Computed values

[RPBE//rev-vdW-DF2] Rh(100) surface reaction cyclo[CH(O)CHCH2CH2CHCH]* → 1,3-cyclohexadiene* + O*, chd: 1,3-cyclohexadiene: activation energy from the adsorbed reactant = 0.89 eV
[RPBE//rev-vdW-DF2] the reaction Al(CH3)F* → Al(CH3)* + F* on Al-terminated NiAl(100): activation energy from the adsorbed reactant = 0.33 eV
[r2SCAN+rVV10//rev-vdW-DF2] Ir(CH2CHCH2)3* dissociation to Ir(CH2CHCH2)2(CH2CHCH)* + H* on O/Ir(211) with 7.7 O atoms/nm², A = 1.82 nm² (remark: the same calculation in rev-vdW-DF2 missed its lab check on clean surfaces' barriers): activation energy from the adsorbed reactant = 0.26 eV, transition-state level on the energy profile, with the gas-phase reactant as zero = -2.37 eV
[r2SCAN+rVV10//rev-vdW-DF2] reaction Ru(tmm)(CO)3* → Ru(CO)3* + tmm* on Al-terminated RuAl(100) precovered with 14.9 Al per nm², 1.61 nm² cell, tmm: trimethylenemethane (remark: the same calculation in rev-vdW-DF2 missed its lab check on clean surfaces' barriers; the surface itself rearranges; an adsorbed state may be short-lived; the barrier may be far too high, as the path may not begin at the reactant's lowest pose; the layer is metastable; the path may rise further; only an estimate, as no saddle converged): activation energy from the adsorbed reactant = 1.15 eV
[r2SCAN+rVV10//rev-vdW-DF2] reaction MoHCp(CO)3* → MoH(cyclo[CCHCHCHCH])(CO)3* + H* on Mo(110) precovered with 11.4 H per nm², A = 1.75 nm² (remark: the same calculation in rev-vdW-DF2 missed its lab check on clean surfaces' barriers; it may split as it lands; the barrier may be far too high, as the path may not begin at the reactant's lowest pose): activation energy from the adsorbed reactant = 2.00 eV
[optB88-vdW//rev-vdW-DF2] elementary step (CH3)3CNH2(ad) → CH3C(CH2)(CH3)NH2(ad) + H(ad) on acac-modified Ru(0001) (ligand density 2.5 nm⁻²), 1.59 nm² cell, acac: acetylacetonate (remark: the same calculation in rev-vdW-DF2 missed its lab check on clean surfaces' barriers): activation energy from the adsorbed reactant = 0.37 eV
[rev-vdW-DF2] reaction Al(N(CH3)2)3* → Al(N(CH3)2)2* + N(CH3)2* on Al-terminated θ-CuAl2(001) precovered with 6.6 I per nm², A = 1.83 nm² (remark: this method missed its lab check on clean surfaces' barriers; the surface itself rearranges; only an estimate, as no saddle converged; further bonds break past the saddle): activation energy from the adsorbed reactant = 4.00 eV, transition-state level on the energy profile, with the gas-phase reactant as zero = 3.26 eV
[RPBE//rev-vdW-DF2] Si2H6* dissociation into SiH3SiH2* and H* on the Si-terminated (112) surface of tetragonal MoSi2 with 8.1 preadsorbed Cl atoms per nm², A = 1.24 nm² (remark: the surface itself rearranges; the layer has a lower arrangement that the search missed; the saddle has no imaginary mode on a rigid slab; the layer rearranges into a higher form than its reference, and a lower one may exist; may include a further rebuilding of the surface; the reactant is unbound in this method, so this means little): activation energy from the adsorbed reactant = 1.31 eV
[rev-vdW-DF2] reaction cyclo[C(CHCH2)CHCHCHCH]* → cyclo[C(CHCH)CHCHCHCH]* + H* on Ni/Si-terminated NiSi(010) (axes b < a < c) (remark: this method missed its lab check): activation energy from the adsorbed reactant = 1.72 eV
[optB88-vdW//rev-vdW-DF2] dissociation of adsorbed CH4 into CH3* and H* on Al-terminated ZrAl3(110) (D0₂₃ structure) (remark: the same calculation in rev-vdW-DF2 missed its lab check): activation energy from the adsorbed reactant = 1.45 eV, transition-state level on the energy profile, with the gas-phase reactant as zero = 1.28 eV
[rev-vdW-DF2] the reaction WBr5* → WBr4* + Br* on Si-terminated tetragonal WSi2(112) precovered with 3.2 N(CH3)2 per nm², 1.24 nm² cell (remark: this method missed its lab check on clean surfaces' barriers; the barrier may be too high, as the path starts above the reactants' lowest state; the surface itself rearranges; the layer rearranges into a higher form than its reference, and a lower one may exist): activation energy from the adsorbed reactant = 0.61 eV, transition-state level on the energy profile, with the gas-phase reactant as zero = -1.16 eV, change in transition-state energy from the clean surface, with both energies relative to the gas = 2.15 eV